DFT results

- electron attachment to an isolated CF3OCHF2 molecule with dissociation into neutral CF3O and the CHF2⁻ anion, parent molecule: difluoromethyl trifluoromethyl ether: r2SCAN-D4//ωB97X-D3(BJ) (remark: not checked against measurements) thermochemical reaction threshold ΔE(0 K) 3.71 eV
- Mo$_{2}$N (I4$_{1}$/amd), freestanding (100) thin film (t = 0.64 nm), 3 atomic layers, 300 K, current along [001]: PBEsol + non-self-consistent spin-orbit coupling on rescaled r2SCAN geometries (remark: not checked against measurements) width-normalized ballistic conductance at ΔE$_{F}$ = -0.2 eV 3.63 G₀/nm, width-normalized ballistic conductance at ΔE$_{F}$ = -0.1 eV 3.91 G₀/nm, width-normalized ballistic conductance at ΔE$_{F}$ = +0.1 eV 3.33 G₀/nm, width-normalized ballistic conductance at ΔE$_{F}$ = +0.2 eV 5.08 G₀/nm
- Al(N(CH3)2)2Cp adsorbed on Al-terminated θ-CuAl2(001): detailed balance with unit sticking on rev-vdW-DF2 (remark: this method missed its lab check on binding energies) log10 k$_{des}$(200 °C) in s⁻¹ -6.3, log10 k$_{des}$(300 °C) in s⁻¹ -1.7, log10 k$_{des}$(400 °C) in s⁻¹ 1.5
- one vanadium atom on free-standing graphene with a six-atom hole (one ring) whose 6 rim atoms each carry one hydrogen atom, where it lands: r2SCAN+rVV10 Bader charge of V 0.93 e, Hirshfeld-partitioned spin magnetization on V 3.07 Bohr magnetons, total magnetic moment 3 Bohr magnetons, shortest V–C interatomic distance 2.18 Å
- clean Mo(110) surface, Al atom (in CH3Al; bonded to C, and to 4 Mo of the surface) of the adsorbed product of the step AlMe2* → AlMe* + Me* (earlier: AlMe3 monomer dissociates at its bond to Me), coverage 0.89 per nm²: PBEsol ΔSCF on r2SCAN+rVV10 geometries (remark: its lab check passed, but had no case like this; its calibration, in a metal, may not carry over; the product may have lower forms) aluminum 2p3/2 electron binding energy below the Fermi level after calibration against a single experimental peak 72.07 eV
- InPd$_{5}$P (P4/mmm): r2SCAN + Boltzmann transport with electron-phonon scattering (remark: this method missed its lab check) electron-phonon resistivity at 295 K along [100] 15.2 μΩ cm, ρ$_{c}$(295 K), phonon-limited 9.48 μΩ cm, resistivity due to phonon scattering at T = 295 K (1/σ$_{avg}$, with σ averaged over directions) 12.6 μΩ cm, λ$_{mfp}$ at 295 K, from ρλ/ρ$_{e}$-ph 23.7 nm
- shorted metal-ferroelectric-metal structure of Pca2_1 Hf$_{0.5}$Zr$_{0.5}$O$_{2}$(001) with Zr-terminated ZrN(111) as top and bottom electrodes, 8 cation planes thick, ordered alloy, rock-salt ZrN strained to fit the film, abrupt single-domain model, polarization counted from cubic fluorite: RPBE on r2SCAN+rVV10 geometries (remark: not checked against measurements; the electrode is strained by up to 6.7%; a band edge is near the Fermi level in r2SCAN+rVV10, so carriers may spill into the film) internal electric field along the film normal (positive along the polarization) -3.5 MV/cm
- dissociation step Al(CH$_{3}$CH(CH$_{2}$)CH$_{3}$)Cl_ads → Al(CH$_{3}$CH(CH$_{2}$)CH$_{3}$)_ads + Cl_ads at the Al/Co-terminated (110) face of CoAl: r2SCAN+rVV10//rev-vdW-DF2 (remark: the same calculation in rev-vdW-DF2 missed its lab check; the slab's lower magnetic state isn't used) reaction barrier measured from the adsorbed reactant 0.17 eV
- AlEt3 adsorbed on hydroxylated wurtzite ZnO(10-10), with 3.0 terminal OH, 3.0 bridging OH and 3.0 H2O per nm², coverage 0.75 per nm², intact: r2SCAN+rVV10 (remark: a bond of the surface opens) net charge of the adsorbed species by Bader partitioning 0.01 e, vacuum energy level shift on adsorption 0.82 eV
- amorphous In-Ga-Zn-O (In:Ga:Zn = 2:1:3), O atom (bonded to 1 In, 2 Ga and 1 Zn at 1.83 to 2.30 Å), defect-free, quenched sample 1: r2SCAN with semicore states (remark: such values missed their lab check; a learned potential made the glass) C_Q(¹⁷O) 3.57 MHz
- diamond (C), Cl$_\text{i}$, charge +1, no free-carrier scattering, 1e20 defects/cm³: HSE06 (partly with r2SCAN force constants) + T-matrix and Boltzmann transport (remark: the same calculation in r2SCAN missed its lab check on dopants that give free carriers; from a small supercell, whose images affect the defect strongly) mean phonon scattering rate at 4 THz due solely to defect-induced IFC changes 0.55 ns⁻¹, mean phonon scattering rate at 6 THz due solely to defect-induced IFC changes 3.6 ns⁻¹, mean phonon scattering rate at 8 THz due solely to defect-induced IFC changes 18 ns⁻¹, mean phonon scattering rate at 12 THz due solely to defect-induced IFC changes 150 ns⁻¹, mean phonon scattering rate at 16 THz due solely to defect-induced IFC changes 120 ns⁻¹, mean phonon scattering rate at 24 THz due solely to defect-induced IFC changes 160 ns⁻¹
- Ta(NH$_{2}$)I$_{2}$* → Ta(NH)I$_{2}$* + H* on the N-terminated ε-TaN(10$\bar{1}$1) surface: RPBE//rev-vdW-DF2 reaction barrier measured from the adsorbed reactant 0.98 eV
- free-standing (111) slab of polar orthorhombic (Pca21) HfO$_{2}$ with 5 cation layers, polar axis c, in-plane lattice relaxed, with areas as cut, with 1 × (OH⁻ added on the positive face and H⁺ added on the negative face) per 45 Å² cell: r2SCAN+rVV10 (remark: not checked against measurements) average bond distance in metal layer 1 counting from the positively polarised surface 2.131 Å, average bond distance in metal layer 2 counting from the positively polarised surface 2.123 Å, average bond distance in metal layer 3 counting from the positively polarised surface 2.121 Å, average bond distance in metal layer 4 counting from the positively polarised surface 2.120 Å, average bond distance in metal layer 5 counting from the positively polarised surface 2.099 Å
- a-InGaZnO (In:Ga:Zn = 1:1:4) with one O atom replaced by F, charge -1, as a fluoride ion, with two electrons trapped near it, with F bonded to Zn at 2.02 Å, Zn at 2.05 Å, Zn at 2.31 Å, In at 2.32 Å: r2SCAN meta-GGA (remark: a learned potential made the glass; in a larger cell the conduction band may take its electrons) highest harmonic frequency from a partial Hessian of the defect atoms only 356 cm-1, Bader charge on that F atom -0.81 e
- SiHF3 adsorbed on Ni/Si-terminated NiSi(010) (axes b < a < c): RPBE//rev-vdW-DF2 (remark: the same calculation in rev-vdW-DF2 missed its lab check; some starts fell apart, so it may be short-lived) adsorption energy E$_{ads}$ (negative = bound) 0.18 eV, E$_{form}$ (ref. HF(g), SiH$_{4}$(g), H$_{2}$(g)) -3.34 eV
- one Al atom on free-standing pristine monolayer 1T-HfS2, at the transition state for passing through: r2SCAN+rVV10 normal distance to the central plane of the 2D layer 0.00 Å, Bader charge of Al 2.29 e, shortest Al–S interatomic distance 2.19 Å, shortest Al–Hf interatomic distance 2.55 Å, deformation energy of the sheet 6.85 eV